{"compound": "AgBr2Cu2I2", "space_group": "P-42m", "system": "(2,2) superlattice", "method": "r²SCAN", "ΔEf [eV atom⁻¹]": -0.45}
{"compound": "MoFe3Co", "space_group": "Cm", "method": "r²SCAN", "remark": "doubtful", "ΔEf [eV atom⁻¹]": 0.05}
{"compound": "P2ScTi3", "space_group": "I4mm", "method": "HSE06", "ΔEf [eV atom⁻¹]": -1.18}
{"compound": "Ag3Ca4Cu3Ga2", "space_group": "R-3m", "system": "(1,1) superlattice", "method": "PBEsol", "ΔEf [eV atom⁻¹]": -0.27}
{"compound": "PdPtSb2Yb2", "space_group": "P-4m2", "system": "(1,1) superlattice", "method": "HSE06", "ΔEf [eV atom⁻¹]": -0.95}
{"compound": "Sb3Te2", "space_group": "R-3m", "method": "r²SCAN", "ΔEf [eV atom⁻¹]": -0.04}
{"compound": "CMoNNb", "space_group": "P-6m2", "system": "(4,4) superlattice", "method": "vdW-DF", "ΔEf [eV atom⁻¹]": -0.55}
{"compound": "B4NbRe2V", "space_group": "Amm2", "method": "PBEsol", "ΔEf [eV atom⁻¹]": -0.56}
{"compound": "ZrTa2N", "space_group": "P4/nmm", "method": "BEEF-vdW", "remark": "doubtful: it includes the strain energy of another functional's geometry", "ΔEf [eV atom⁻¹]": -0.81}
{"compound": "C2FeLa", "space_group": "Cc", "method": "SevenNet-0 (machine-learned potential)", "ΔEf [eV atom⁻¹]": -0.30}
{"compound": "CrW4", "space_group": "R-3m", "method": "PBEsol", "ΔEf [eV atom⁻¹]": 0.06}
{"compound": "W2C", "space_group": "Pbcn", "method": "PET-MAD-S 1.6 (machine-learned potential)", "ΔEf [eV atom⁻¹]": -0.04, "measured": "W2C (hexagonal): formation enthalpy = -26.4 kJ/mol (298 K)"}
{"compound": "tungsten hemiboride (W2B)", "space_group": "Pbcn", "method": "HSE06", "remark": "doubtful: it includes the strain energy of another functional's geometry", "ΔEf [eV atom⁻¹]": -0.10, "measured": "W2B (I4/mcm): formation enthalpy = -87 kJ/mol, or -0.301 eV/atom (single crystal)"}
{"compound": "lithium metathioborate (LiBS2)", "space_group": "I-42d", "method": "MACE-MPA-0 (machine-learned potential)", "ΔEf [eV atom⁻¹]": -0.82}
{"compound": "HfP2Rh2", "space_group": "P-3m1", "method": "RPA@r²SCAN", "ΔEf [eV atom⁻¹]": -0.89}
{"compound": "Fe3NiPd2Pt2", "space_group": "P4/nmm", "system": "(2,2) superlattice", "method": "rVV10", "ΔEf [eV atom⁻¹]": -0.10}